Simulation summary

VTlCs$_2$Se$_4$ [I$\bar{4}$2m], (100) facet, 12.7 Å film
functional: r²SCAN
γ$_{surf}$: 0.2 J/m^2